[DFT-r2SCAN] a-Si-Al-Li-O (cation ratio Si:Al:Li = 64:19:17) (remark: a learned potential made the glass): static relative permittivity εr = 5.44
[DFT-HSE06] a-Si23.4Y9.3Ta4.5O44.6N18.2 (remark: a learned potential made the glass): calculated electronic band gap taking tail states into account = 3.72 eV
[r2SCAN+rVV10] amorphous Si46N25C24H5 at 2.540 g/cm³ (remark: a learned potential made the glass): modulus of elasticity = 206 GPa, mean bond distance = 1.866 Å, energy of formation = -0.323 eV atom⁻¹, P = -8.4 GPa
[r2SCAN+rVV10] a-(Zr0.47Hf0.31Si0.16Ti0.06)O2 (remark: a learned potential made the glass): density (d) = 5.974 g/cm3, modulus of elasticity = 120 GPa, average cation coordination = 5.96, mean bond distance = 2.055 Å, energy of formation = -3.52 eV atom⁻¹
[r2SCAN+rVV10] amorphous As39Sb17Ga13S31 (remark: a learned potential made the glass): density (d) = 4.470 g/cm3, modulus of elasticity = 31.8 GPa, CN_avg = 2.97, mean bond distance = 2.468 Å, energy of formation = -0.186 eV atom⁻¹
[r2SCAN+rVV10] a-La-Al-Zr-O (cation ratio La:Al:Zr = 74:20:6) (remark: a learned potential made the glass): density (d) = 5.825 g/cm3, modulus of elasticity = 84.7 GPa, average cation coordination = 6.18, mean bond distance = 2.368 Å, energy of formation = -3.62 eV atom⁻¹
[r2SCAN with HSE06's shift] a-Si-Ge-P-O (cation ratio Si:Ge:P = 59:28:13) (remark: a learned potential made the glass): calculated optical band gap (Tauc) = 6.00 eV, RI at 633 nm = 1.508
[DFT-r2SCAN] a-Hf-La-Si-Ti-O (cation ratio Hf:La:Si:Ti = 36:26:26:12) (remark: a learned potential made the glass): static relative permittivity εr = 16.2
[r2SCAN+rVV10] amorphous La-doped SiO2 (16 cation % La) (remark: a learned potential made the glass): density (d) = 2.956 g/cm3, modulus of elasticity = 63.5 GPa, average cation coordination = 4.39, mean bond distance = 1.828 Å, energy of formation = -3.10 eV atom⁻¹
[r2SCAN+rVV10] amorphous Si91Ti9 oxide (remark: a learned potential made the glass): density (d) = 2.342 g/cm3, modulus of elasticity = 63.1 GPa, average cation coordination = 4.03, mean bond distance = 1.640 Å, energy of formation = -2.98 eV atom⁻¹
[r2SCAN+rVV10] amorphous Si88Ba12 oxide (remark: a learned potential made the glass): density (d) = 2.678 g/cm3, modulus of elasticity = 55.8 GPa, average cation coordination = 4.35, mean bond distance = 1.858 Å, energy of formation = -3.01 eV atom⁻¹
[r2SCAN with HSE06's shift] a-Si23Ca17.4O51.8N7.7 (remark: a learned potential made the glass): calculated optical band gap (Tauc) = 5.69 eV, RI at 633 nm = 1.681